Calculated properties

compound	space group	method	result
Rb2BiMg3F12	R-3m, no. 166	HSE06 hybrid DFT	maximum absolute local magnetic moment on Bi (atomic-sphere integration) 0.15 μ_B; maximum absolute local magnetic moment on F (atomic-sphere integration) 0.12 μ_B
BaLaCoTaO6	Cm, no. 8	HSE06 hybrid DFT	maximum absolute local magnetic moment on Co (atomic-sphere integration) 2.64 μ_B
Mn3V(PO4)4	Pm, no. 6	HSE06 hybrid DFT	maximum absolute local magnetic moment on Mn (atomic-sphere integration) 3.32 μ_B; maximum absolute local magnetic moment on V (atomic-sphere integration) 1.51 μ_B
Na2FeH2F8	C2/m, no. 12	HSE06 hybrid DFT	maximum absolute local magnetic moment on Fe (atomic-sphere integration) 3.28 μ_B; maximum absolute local magnetic moment on F (atomic-sphere integration) 0.10 μ_B
BaNi3V2O8(OH)2	R-3m, no. 166	HSE06 hybrid DFT	maximum absolute local magnetic moment on Ni (atomic-sphere integration) 1.68 μ_B
BaFeTeO6	P312	HSE06 hybrid DFT	maximum absolute local magnetic moment on Fe (atomic-sphere integration) 3.38 μ_B; maximum absolute local magnetic moment on O (atomic-sphere integration) 0.11 μ_B
Na2NiMn2O6	C2/m	HSE06 hybrid DFT	maximum absolute local magnetic moment on Mn (atomic-sphere integration) 2.69 μ_B; maximum absolute local magnetic moment on Ni (atomic-sphere integration) 1.66 μ_B
inverse spinel CuGa2O4	Imma	HSE06 hybrid DFT	maximum absolute local magnetic moment on Cu (atomic-sphere integration) 0.76 μ_B; maximum absolute local magnetic moment on O (atomic-sphere integration) 0.11 μ_B
AgPbCdO4	Imma, no. 74	HSE06 hybrid DFT	maximum absolute local magnetic moment on Ag (atomic-sphere integration) 0.50 μ_B; maximum absolute local magnetic moment on O (atomic-sphere integration) 0.24 μ_B
NaCeScCl6	C2/c, no. 15	HSE06 hybrid DFT	maximum absolute local magnetic moment on Ce (atomic-sphere integration) 1.10 μ_B; maximum absolute local magnetic moment on Sc (atomic-sphere integration) 0.48 μ_B
SrRh(BO3)2	R-3	HSE06 hybrid DFT	maximum absolute local magnetic moment on Rh (atomic-sphere integration) 0.61 μ_B
Li2MgCoCl6	R3, no. 146	HSE06 hybrid DFT	maximum absolute local magnetic moment on Co (atomic-sphere integration) 2.70 μ_B